Simulation summary

When Ga1 Li1 Se4 Sn1 (No. 82) is calculated with r²SCAN+rVV10, the density is 4.68 g/cm³, the energy above competing phases is 24 meV/atom and the cohesive energy is 3.46 eV/atom. When Cs2Mg2Te3 (C2/m) is calculated with AFQMC on cohesion (with the RPA's size correction), the cohesive energy by AFQMC is 2.90 eV per atom and the share of the cohesive energy that comes from correlation is 34.8 %. When V3 Zn1 (No. 65) is calculated with DFT (PBEsol), the net moment is 0.0 μB/atom. When Bi3 Lu1 O6 (No. 148) is calculated with r2SCAN meta-GGA, the density is 8.83 g/cm³, the energy above competing phases is 67 meV/atom and the cohesive energy is 4.68 eV/atom. When Pd1 Te5 (No. 164) is calculated with r2SCAN meta-GGA, the energy of formation is -0.1 eV/atom. We ran r2SCAN meta-GGA on C15b GdMgNi4 and found that its shear modulus is 61 GPa and its Young's modulus is 159 GPa. We ran r2SCAN meta-GGA on Ni2 Si2 Y3 (No. 71) and found that its bulk modulus is 95 GPa. We ran spin-polarised G₀W₀@r²SCAN (with r²SCAN+U's spin-orbit coupling added) on Fe1 O6 Sb1 Zr1 (No. 102) and found that its splitting of the conduction edge between the spins by G0W0 from r2SCAN with spin-orbit coupling is 0.00 eV, its band gap by G0W0 from r2SCAN with spin-orbit coupling is 3.66 eV and its margin from the conduction edge up to the lowest empty d level by G0W0 from r2SCAN with spin-orbit coupling is 0.00 eV. When In5 Pt1 Tb1(113) (No. 123) is calculated with r2SCAN meta-GGA, the surface energy is 0.8 J/m2. When Cr3 Ga1 S6 (No. 141) is calculated with r2SCAN meta-GGA, the density is 3.75 g/cm³, the energy above competing phases is -6 meV/atom and the cohesive energy is 4.11 eV/atom. When Zr4Co2In5 (P2/m) is calculated with r2SCAN meta-GGA, the energy of formation is -0.4 eV/atom. We ran r2SCAN meta-GGA on Sc2TeSe2 (C2/m) and found that its bulk modulus is 49 GPa.